Cd3GeO5 (P21) by HSE -> theoretical energy gap 2.0 eV